Simulation summary

Formula & Symmetry & System & Functional & Calculated band-gap energy [eV] \\
\hline
As₂Ga₃P & No. 156 & ε_biax = +1.5% in the (0001) plane & r²SCAN+D3(BJ) & 0.8 \\